Computed values

- the reaction HCHO* → HCO* + H* on Rh(111) precovered with 1.9 (Cp) per nm², 1.57 nm² cell: r2SCAN+rVV10//rev-vdW-DF2 (remark: the same calculation in rev-vdW-DF2 missed its lab check on clean surfaces' barriers; the slab's lower magnetic state isn't used; the clean surface's cell may differ in width) ΔE<sub>TS</sub> relative to the clean surface (gas-phase reference for both) -0.04 eV
- the reaction Ru(CH3)Cp(CO)2* → Ru(cyclo[CCHCHCHCH])(CH3)(CO)2* + H* on Ru(0001) precovered with 6.3 CH3 per nm², 1.59 nm² cell: RPBE//rev-vdW-DF2 (remark: the layer rearranges into a higher form than its reference, and a lower one may exist; the search may have missed a lower arrangement of the layer) ΔE<sub>TS</sub> relative to the clean surface (gas-phase reference for both) 2.51 eV
- the reaction Si3H8* → SiH3SiH2SiH2* + H* on Ni/Si-terminated NiSi(111) precovered with 1.9 Me-amd per nm², 1.54 nm² cell, Me-amd: N,N'-dimethylacetamidinate: r2SCAN+rVV10//rev-vdW-DF2 (remark: the same calculation in rev-vdW-DF2 missed its lab check on clean surfaces' barriers; the layer rearranges into a higher form than its reference, and a lower one may exist; the search may have missed a lower arrangement of the layer; the saddle is mainly another motion than the bond's breaking; a reactant or product has no intact minimum; the clean surface's cell may differ in width; it binds differently on the clean surface) ΔE<sub>TS</sub> relative to the clean surface (gas-phase reference for both) 0.77 eV
- Langmuir–Hinshelwood step MoCl<sub>4</sub>* + Al* → MoCl<sub>3</sub>* + AlCl* on the (321) surface of Mo precovered with 5.4 Al per nm², slab area 1.11 × 10⁻¹⁴ cm² per cell: RPBE//rev-vdW-DF2 (remark: the clean surface was searched harder than the layer; only an estimate, as no saddle converged) ΔE<sub>TS</sub> relative to the clean surface (gas-phase reference for both) 1.83 eV
- the reaction AlCl3* → AlCl2* + Cl* on Al-terminated RuAl(100) precovered with 2.5 acac per nm², 1.61 nm² cell, acac: acetylacetonate: RPBE//rev-vdW-DF2 (remark: the saddle has no imaginary mode on a rigid slab; it binds differently on the clean surface; the clean surface's cell may differ in width; the clean surface's value is doubtful) ΔE<sub>TS</sub> relative to the clean surface (gas-phase reference for both) 0.79 eV
- the reaction Rh(CO)* → Rh* + CO* on Si-terminated MnP-type RhSi(011) (axes b < a < c) precovered with 15.2 Si per nm², 1.58 nm² cell: rev-vdW-DF2 (remark: this method missed its lab check on clean surfaces' barriers; the surface itself rearranges; the clean surface was searched harder than the layer; the top lies below the separated reactants or products) ΔE<sub>TS</sub> relative to the clean surface (gas-phase reference for both) -1.26 eV
- reaction Ti(N(CH3)2)3(Cp)* → Ti(N(CH3)2)2(Cp)* + N(CH3)2* on Si-terminated C54-TiSi2(111) precovered with 8.8 Cl per nm², slab area 1.82 × 10⁻¹⁴ cm² per cell: optB88-vdW//rev-vdW-DF2 (remark: the same calculation in rev-vdW-DF2 missed its lab check on clean surfaces' barriers; the surface itself rearranges; counts from the reactant's rearranged layer; the top may be too high, as its layer is in a higher form than the reactant's; may include a further rebuilding of the surface; it binds differently on the clean surface) ΔE<sub>TS</sub> relative to the clean surface (gas-phase reference for both) 0.58 eV
- the reaction Ir(MeCp)(chd)* → Ir(chd)* + (MeCp)* on Ir(211) precovered with 7.7 NH per nm², 1.82 nm² cell, chd: 1,3-cyclohexadiene: r2SCAN+rVV10//rev-vdW-DF2 (remark: the same calculation in rev-vdW-DF2 missed its lab check on clean surfaces' barriers; the barrier may be far too high, as the path may not begin at the reactant's lowest pose; it binds differently on the clean surface) ΔE<sub>TS</sub> relative to the clean surface (gas-phase reference for both) 2.91 eV